Computed values

Q: What does r2SCAN meta-GGA give for the InPS<sub>4</sub> (112) surface (space group I-4) (top layer S, then 2 S, from the bulk band edges)?
A: The E<sub>vac</sub> − E<sub>VBM</sub> is 7.3 eV.